formula & space group & system & functional & remark & result \\
\hline
Pd5Cu5B2 & F-43m & neutral Cu vacancy (14-fold site), 24-atom cell & BEEF-vdW & - & density of states within about 0.4 eV of the Fermi level 0.342 states/eV per atom \\
Rb$_2$PtTe$_2$ & Immm & (100) surface plane, 6.0 Å slab & HISS+SOC & doubtful: it includes the strain energy of another functional's geometry & surface energy 0.69 J/m2 \\
BaYIn$_2$ & P4/mmm & (110) surface plane, 5.5 Å slab & DFT (r2SCAN) & - & work function 2.95 eV \\
Y$_3$PdIn$_2$Al$_3$ & P$\bar{6}$2m & - & PET-OMat-S (machine-learned potential) & - & elastic constant C44 66.38 GPa; Poisson's ratio (Hill average) 0.226; longitudinal speed of sound in a polycrystal 4.964 km/s; transverse speed of sound in a polycrystal 2.954 km/s; elastic Debye temperature 346.6 K \\
D022 VAl$_3$ & I4/mmm & Zn$_{Al}$ center (site 2 of 2), substituted fraction x = 1/27 & hybrid DFT (HSE06) & - & substitution energy 0.62 eV \\
LiPoO2Br & P21/m & (010) surface, 6.1 Å film & DFT (r2SCAN) & - & ionization potential 6.34 eV \\
AlGeO3 & P-31m & (11-20) surface, 9.7 Å film & hybrid DFT (HSE06) & - & calculated smallest direct gap 4.014 eV \\
NbCoB$_2$ & Pnma & (010) surface plane, 4.7 Å slab & HISS & - & calculated band gap 0.00 eV \\